DFT results

We ran r2SCAN+D3(BJ) on Te4O4Se3S (space group Cm, no. 8) and found that its average nearest-neighbor distance around Se (CN = 2) is 2.635 Å and its average nearest-neighbor distance around S (CN = 2) is 2.502 Å.

When the hafnium niobium carbide HfNbC2 (space group R-3m, no. 166) (biaxially strained by +2% in the (11-20) plane) is calculated with DFT-LDA (remark: doubtful: the average over energy may be far from the value at the Fermi level itself, and can even change the other way), the DOS within ~0.2 eV of EF is 0.323 states/eV per atom.

When the barium silver bromide BaAg2Br8 (space group I422, no. 97) is calculated with r2SCAN50+SOC (remark: doubtful: it relaxed to a cell whose proportions differ from the given one's by over 8%), the cell volume per atom is 33.9 Å3/atom.

When NiZrGeSi (space group Pmn21, no. 31) is calculated with HSE12s, the calculated band gap is 0.00 eV.

When TeAsBr (space group P3m1, no. 156) is calculated with PET-MAD-S 1.6+D3(BJ) (machine-learned potential) (remark: without LO-TO splitting), the maximum zone-center phonon frequency (no LO-TO splitting) is 227 1/cm.

We ran r2SCAN+D3(BJ) on the magnesium zinc selenide Mg3Zn4Se7 (space group R3m, no. 160) (remark: doubtful: it includes the strain energy of another functional's geometry) and found that its heat of formation is -1.09 eV/atom.

We ran HSE on Zn2HgS2Te (space group P3m1, no. 156) and found that its cell volume per atom is 24.7 Å3/atom.

When zinc telluride (+1.6% axial strain along [111] at fixed cross-section) is calculated with GGA-PBEsol, the energy relative to the unstrained structure is 1.856 meV atom⁻¹ and the axial stress under uniaxial loading (tensile positive) is 1.448 GPa.